First-principles data

r²SCAN run on baddeleyite (zirconium oxide), pair made of F replacing O and Cl replacing O, charge 0, on the O site with 3 Zr at 2.05 to 2.16 Å, atom: Zr with 5 O at 2.11 to 2.26 Å, 1 F at 2.32 Å and 1 Cl at 2.46 Å, 2.3 Å from the defect finished: ground-state partial charge on zirconium from Bader analysis = 2.22 e, Zr Bader charge variation ΔQ with respect to the perfect lattice = -0.44 e